Computed values

reaction Mo(CH3C(CH2)(CH3)N)((CH3)3CN)(N(CH3)2)2* → Mo((CH3)3CN)(N(CH3)2)2* + CH3C(CH2)(CH3)N* on Mo(321) by harmonic transition-state theory on RPBE//rev-vdW-DF2 => log10 of the forward rate constant in s⁻¹ (200 °C) 4.4, log10 of the forward rate constant in s⁻¹ (300 °C) 5.9, log10 of the forward rate constant in s⁻¹ (400 °C) 6.9, log10 of the backward rate constant in s⁻¹ (300 °C, per site at unit coverages) -10.9
reaction Mo((CH3)3CNH)N* → MoN* + (CH3)3CNH* on Mo/N-terminated β-Mo2N(001) by harmonic transition-state theory on rev-vdW-DF2 (remark: this method missed its lab check on barriers; no saddle, as the path falls straight to the products) => log10 of the forward rate constant in s⁻¹ (200 °C) 2.5, log10 of the forward rate constant in s⁻¹ (300 °C) 4.2, log10 of the forward rate constant in s⁻¹ (400 °C) 5.3, log10 of the backward rate constant in s⁻¹ (300 °C, per site at unit coverages) 10.0
CH₃CH₂CH₂CH₃* → CH₃CH₂CH₂CH₂* + H* on Ru(0001) by harmonic transition-state theory on optB88-vdW//rev-vdW-DF2 (remark: the same calculation in rev-vdW-DF2 missed its lab check on barriers) => log10 of the forward rate constant in s⁻¹ (200 °C) 5.7, log10 of the forward rate constant in s⁻¹ (300 °C) 6.9, log10 of the forward rate constant in s⁻¹ (400 °C) 7.7, log10 of the backward rate constant in s⁻¹ (300 °C, per site at unit coverages) 6.2, log10 of the reaction probability per collision from the gas (300 °C) -3.5
reaction AlH3(N(CH3)3)* → AlH2(N(CH3)3)* + H* on Al-terminated γ-TiAl(110) by harmonic transition-state theory on optB88-vdW//rev-vdW-DF2 (remark: the same calculation in rev-vdW-DF2 missed its lab check on barriers) => log10 of the forward rate constant in s⁻¹ (200 °C) 10.7, log10 of the forward rate constant in s⁻¹ (300 °C) 11.1, log10 of the forward rate constant in s⁻¹ (400 °C) 11.4, log10 of the backward rate constant in s⁻¹ (300 °C, per site at unit coverages) 9.0, log10 of the reaction probability per collision from the gas (300 °C) 0.0
the reaction RhO(chd)* → RhO* + chd* on Rh(111), chd: 1,3-cyclohexadiene by harmonic transition-state theory on optB88-vdW//rev-vdW-DF2 (remark: the same calculation in rev-vdW-DF2 missed its lab check on barriers; DFT didn't follow the whole path) => log10 of the forward rate constant in s⁻¹ (200 °C) 3.3, log10 of the forward rate constant in s⁻¹ (300 °C) 4.7, log10 of the forward rate constant in s⁻¹ (400 °C) 5.8, log10 of the backward rate constant in s⁻¹ (300 °C, per site at unit coverages) 7.7
elementary step SiBr₃N(CH₃)₂* + * → N(CH₃)₂* + SiBr₃* on tetragonal MoSi₂(112) with Si termination by harmonic transition-state theory on r2SCAN+rVV10//rev-vdW-DF2 (remark: the same calculation in rev-vdW-DF2 missed its lab check on barriers; only an estimate, as no saddle converged) => log10 of the forward rate constant in s⁻¹ (200 °C) 2.4, log10 of the forward rate constant in s⁻¹ (300 °C) 4.4, log10 of the forward rate constant in s⁻¹ (400 °C) 5.8, log10 of the backward rate constant in s⁻¹ (300 °C, per site at unit coverages) -6.2, log10 of the reaction probability per collision from the gas (300 °C) -5.5
CH₃CHO* → CH₃CO* + H* on W(110) by harmonic transition-state theory on optB88-vdW//rev-vdW-DF2 (remark: the same calculation in rev-vdW-DF2 missed its lab check on barriers) => log10 of the forward rate constant in s⁻¹ (200 °C) 11.5, log10 of the forward rate constant in s⁻¹ (300 °C) 11.9, log10 of the forward rate constant in s⁻¹ (400 °C) 12.1, log10 of the backward rate constant in s⁻¹ (300 °C, per site at unit coverages) 5.0, log10 of the reaction probability per collision from the gas (300 °C) 0.0
the reaction Al(CH3CH(CH2)CH3)F2* → Al(CH3CH(CH2)CH3)F* + F* on Al/Co-terminated CoAl(110) by harmonic transition-state theory on RPBE//rev-vdW-DF2 => log10 of the forward rate constant in s⁻¹ (200 °C) 7.0, log10 of the forward rate constant in s⁻¹ (300 °C) 8.1, log10 of the forward rate constant in s⁻¹ (400 °C) 8.9, log10 of the backward rate constant in s⁻¹ (300 °C, per site at unit coverages) 11.5, log10 of the reaction probability per collision from the gas (300 °C) -4.0
CH₃CH₂CHCH₂* → CH₃CHCHCH₂* + H* on Ir(211) by harmonic transition-state theory on optB88-vdW//rev-vdW-DF2 (remark: the same calculation in rev-vdW-DF2 missed its lab check on barriers) => log10 of the forward rate constant in s⁻¹ (200 °C) 10.8, log10 of the forward rate constant in s⁻¹ (300 °C) 11.1, log10 of the forward rate constant in s⁻¹ (400 °C) 11.4, log10 of the backward rate constant in s⁻¹ (300 °C, per site at unit coverages) 3.7, log10 of the reaction probability per collision from the gas (300 °C) 0.0
reaction Cu(iPr-amd)* + H* → Cu* + HiPr-amd* on Al-terminated θ-CuAl2(001), HiPr-amd: N,N'-diisopropylacetamidine, iPr-amd: N,N'-diisopropylacetamidinate by harmonic transition-state theory on r2SCAN+rVV10//rev-vdW-DF2 (remark: the same calculation in rev-vdW-DF2 missed its lab check on barriers; the saddle is only one stage's, and another may be higher; DFT didn't follow the whole path) => log10 of the forward rate constant in s⁻¹ (200 °C, per site at unit coverages) -1.5, log10 of the forward rate constant in s⁻¹ (300 °C, per site at unit coverages) 1.0, log10 of the forward rate constant in s⁻¹ (400 °C, per site at unit coverages) 2.8
reaction TaH3(Cp)* → TaH2(Cp)* + H* on N-terminated ε-TaN(10-11) by harmonic transition-state theory on optB88-vdW//rev-vdW-DF2 (remark: the same calculation in rev-vdW-DF2 missed its lab check on barriers) => log10 of the forward rate constant in s⁻¹ (200 °C) 8.0, log10 of the forward rate constant in s⁻¹ (300 °C) 9.0, log10 of the forward rate constant in s⁻¹ (400 °C) 9.7, log10 of the backward rate constant in s⁻¹ (300 °C, per site at unit coverages) 4.3
reaction Ti(N(CH3)2)2* → Ti(N(CH3)2)* + N(CH3)2* on Si-terminated C49-TiSi2(021) (axes a < c < b) by harmonic transition-state theory on r2SCAN+rVV10//rev-vdW-DF2 (remark: the same calculation in rev-vdW-DF2 missed its lab check on barriers) => log10 of the forward rate constant in s⁻¹ (200 °C) 9.3, log10 of the forward rate constant in s⁻¹ (300 °C) 10.0, log10 of the forward rate constant in s⁻¹ (400 °C) 10.5, log10 of the backward rate constant in s⁻¹ (300 °C, per site at unit coverages) 7.2